Simulation summary

| Crystal | Space group | System | Method | Remark | Result |
|---|---|---|---|---|---|
| 1T-titanium disulphide | - | Tm on the Ti site (Tm$_{Ti}$), growth conditions most conducive to defect formation | r2SCAN+rVV10 with HSE06 band edges | further charges may be stable | formation energy E$_{f}$ of the defect with charge -1 for a Fermi level at the top of the valence band 1.52 eV |
| La2Pd2O5 | P42/m | Mg on La's site, in the growth that favours it most | r2SCAN with HSE06 band edges | further charges may be stable | formation energy E$_{f}$ of the defect with charge +1 for a Fermi level at the top of the valence band 2.50 eV; formation energy E$_{f}$ of the defect with charge 0 for a Fermi level at the top of the valence band 2.07 eV; formation energy E$_{f}$ of the defect with charge -1 for a Fermi level at the top of the valence band 2.58 eV |